Computed values

| Compound | Symmetry | System | Method | Remark | Result |
|---|---|---|---|---|---|
| reaction Ir(EtCp)(cod)* → Ir(cyclo[CCH2CH2CHCHCH2CH2CH])(EtCp)* + H* on Ir(211) precovered with 1.1 (EtCp) per nm² | - | 1.82 nm² cell, cod: 1,5-cyclooctadiene | optB88-vdW//rev-vdW-DF2 | the same calculation in rev-vdW-DF2 missed its lab check on clean surfaces' barriers; the layer rearranges into a higher form than its reference, and a lower one may exist; an adsorbate's ring lies on the surface, and has nearly left its metal; the barrier may be far too high, as the path may not begin at the reactant's lowest pose; the search may have missed a lower arrangement of the layer | activation energy (Ea) relative to the adsorbed reactant state 0.85 eV |
| diamond cubic Si | Fd-3m | Au on Si's site next to interstitial Fe, in its lowest form at each charge | DD-r2SCAN | the spin is unsure | E(0/-) - E_VBM 0.79 eV; dε(0/-1)/dP, referenced to the VBM 3 meV/GPa; pressure dependence of the (0/-1) level depth below EC, d(EC − ET)/dP -20 meV/GPa |
| bilayer In2S3 in the α-In2Se3 structure, fourfold sides facing inward, on the sliding path from AcBbA BcCaB to AcBbA CaAbC stacking | - | under a vertical pressure of 1 GPa, sites lettered from the bottom, anions in capitals | rev-vdW-DF2 | not checked against measurements; a layer's own planes slip at some shifts, so it may keep its form only by symmetry; this method probably binds layers somewhat too strongly; a change to the β form may be easier than sliding | interlayer sliding barrier 31.05 meV per unit cell; sliding barrier per area ΔE/A 2.369 meV/Å^2 |
| pristine Ru(0001) | - | band of the antisymmetric Ru-N stretch of NH bonded to three Ru (2 modes per cell) at the reacting site after the step NH2* → NH* + H* (earlier: NH2 is adsorbed alone), 1.0 nm² cell | PBEsol | the product may have lower forms | d_avg of the bonds involved in the stretching mode 1.997 Å |
| indium cluster containing 2 atoms, supported on platinum(111) | - | lowest form found, unreacted with the surface | r2SCAN+rVV10 | this method missed its lab check; the program warned about an electronic state | cluster binding energy per atom vs. separated adatoms on the surface (positive = bound) -0.05 eV; energy to remove one atom from the cluster as an isolated adatom -0.10 eV; per-atom atomization energy of the supported cluster, to free atoms and the bare surface 4.12 eV |
| Re(0001) whose terrace holds 1.0 Cl atoms per nm² | - | etch step *ReO3 + *Cl → ReO3Cl(g) (the Re is an adatom, and takes Cl from the terrace), 1.05 nm² cell | rev-vdW-DF2//r2SCAN+rVV10 | not checked against measurements | ΔE_rxn (to separated products) 3.87 eV; reaction energy, final state the adsorbed product in its most stable form found 0.98 eV; energy to desorb the gaseous product from its lowest-energy adsorbed form found 2.89 eV |
| wurtzite AlN | P63mc | Zr on Al's site, charge 0, spin 1/2, about Cs symmetry, nucleus: Zr with 5 N at 2.06 to 2.74 Å, part of the defect and with the most spin | HSE06 | hardly checked against measurements for such a metal; much of the isotropic part may be the PAW potential's error; the isotropic part is numerically unsure by about 3 MHz; the orbital term is left out, and may be large; the isotropic part lacks core polarization | smallest-magnitude principal value of the ⁹¹Zr hyperfine tensor 63.0 MHz; ⁹¹Zr principal hyperfine coupling constant of intermediate magnitude 78.1 MHz; ⁹¹Zr principal hyperfine coupling constant of largest magnitude 127 MHz |
| CH3CH2OH(ad) → CH3CHOH(ad) + H(ad) on Cp/Rh(111) (Cp precoverage 1.9 × 10¹⁴ cm⁻²) | - | 1.57 nm² cell | RPBE//rev-vdW-DF2 | any barrier to entering the layer is left out | transition-state energy referenced to the vapour-phase reactant 1.00 eV |
| amorphous In2O3 (a-In2O3) | - | O atom (bonded to 4 In; 2.44 Å from the defect) at interstitial H (charge -1; as a hydroxyl; nearest metals In at 2.6 Å, In at 2.7 Å, In at 2.7 Å, In at 2.9 Å and In at 2.9 Å) | r2SCAN | not checked against measurements; a learned potential made the glass; metals trap two of the electrons, and in HSE06 such forms are almost never as stable as charge +1; includes a lasting rearrangement of the glass; without the cell's charged background, about 0.2 eV higher per unit of positive charge; with the core hole its sign may differ | initial-state O 1s binding energy relative to the average for oxygen in the defect-free film -0.34 eV; defect-induced initial-state shift in the O 1s binding energy of the same atom -0.31 eV |
| substitutional phosphorus on an ruthenium site in a-Ru72B28 | - | mean over sites | PBEsol on r2SCAN geometries | not checked against measurements; a learned potential made the glass | formation energy of the substitutional atom, bulk P and Ru references -0.52 eV |
| Al(Me-amd)Cl* → AlCl* + Me-amd* on the Al/Ru-terminated RuAl(110) surface | - | Me-amd: N,N'-dimethylacetamidinate | r2SCAN+rVV10//rev-vdW-DF2 | this method puts whole depositions too far uphill; the slab's lower magnetic state isn't used | ΔrE for separately adsorbed species 0.07 eV |
| β-Si3N4(0001) with 6.0 NH2 and 6.0 NH per nm² | - | C atom (in a molecule with no bond to the surface; bonded to 2 H, N and C; one of 4 alike) of intact adsorbed SiH2(NEt2)2, coverage 0.67 per nm² | PBEsol ΔSCF on r2SCAN+rVV10 geometries | its lab check passed, but had no case like this | C 1s binding energy (referenced to the vacuum level of the adsorbate-free surface, calibrated to one measured line) 290.01 eV |